compound, symmetry, case, functional, density of states within about 0.2 eV of the Fermi level [states/eV per atom]
Sc5Sb4S, I4/mmm, "(100) surface, 8.1 Å film", hybrid DFT (HSE06), 0.307